DFT results

A Zn atom (bonded to 4 O; 3.92 Å from the defect) at interstitial H (charge +1; as a hydroxyl; nearest metals In at 2.5 Å, In at 2.5 Å, In at 2.6 Å, In at 2.7 Å and In at 3.5 Å) in amorphous In-Zn-O with In:Zn = 1:2 was studied in r²SCAN (remark: such values missed their lab check; a learned potential made the glass; includes a lasting rearrangement of the glass), where its ⁶⁷Zn quadrupole coupling C_Q (eQV_zz/h) equals -24.6 MHz and its EFG asymmetry parameter η equals 0.29. Within r²SCAN, a Zn atom (bonded to 4 O; 3.67 Å from the defect) (the lower in coupling of 2 such) at an O vacancy (charge +2; the missing O was bonded to 2 Ga and 1 Zn; nearest metals Ga at 1.9 Å, Zn at 2.2 Å, Zn at 3.3 Å, Zn at 3.5 Å and Zn at 3.5 Å) in amorphous Ga-Zn-O with Ga:Zn = 1:5 (remark: such values missed their lab check; a learned potential made the glass; includes a lasting rearrangement of the glass) is found to have a ⁶⁷Zn quadrupole coupling C_Q (eQV_zz/h) of -20.2 MHz and an EFG asymmetry parameter η of 0.55. A Zn atom (bonded to 4 O; 3.62 Å from the defect) at interstitial H (charge -1; as a hydroxyl; nearest metals Zn at 2.5 Å, Zn at 2.5 Å, Zn at 2.6 Å, Zn at 2.7 Å and In at 2.9 Å) in amorphous In-Zn-O with In:Zn = 1:5 was studied in HSE06 on r2SCAN geometries (remark: such values missed their lab check; a learned potential made the glass; it may ionize in a larger cell; metals trap two of the electrons, and in HSE06 such forms are almost never as stable as charge +1; includes a lasting rearrangement of the glass), where its ⁶⁷Zn quadrupole coupling C_Q (eQV_zz/h) equals 24.5 MHz.